Computed values

| Crystal | Space group | System | Theory | Remark | ⁶⁷Zn isotropic hyperfine interaction A_iso [MHz] | b(⁶⁷Zn) (hyperfine convention A∥ = a + 2b) [MHz] |
|---|---|---|---|---|---|---|
| InGaZnO4 (IGZO) | P2/m, #10 | Zn antisite on the Ga site adjacent to a Zn antisite on the Ga site (Zn(Ga)–Zn(Ga)), Ga and Zn ordered in rows, charge 0, spin 1, about C2h symmetry, nucleus: Zn with 4 O at 1.93 to 2.01 Å, part of the defect, 2.01 Å from the atom with the most spin, mean of 2 alike | DD-PBE0 on HSE06 geometries | the isotropic part lacks core polarization | -20.1 | 1.95 |
| wurtzite zinc oxide | - | Zn vacancy adjacent to Ga substituting for Zn (V(Zn)–Ga(Zn)), charge 0, spin 1/2, about C1 symmetry, nucleus: Zn with 4 O at 1.94 to 2.00 Å, 2.0 Å from the atom with the most spin | hybrid DFT (HSE06) | the isotropic part lacks core polarization | -19.0 | -1.78 |